compound; symmetry; case; functional; semilocal ionization energy [eV]; electron affinity Eea calculated with a semilocal XC functional [eV]
Rb3BaSrTaO6; C2; (10-1) facet; r2SCAN; 3.47; -0.04